Task: estimate the BEEF-vdW result for Al1 Fe2 Zn1 (I4/mmm) (spins alternating (110) planes).
Answer: net magnetization 0.1 μ_B/atom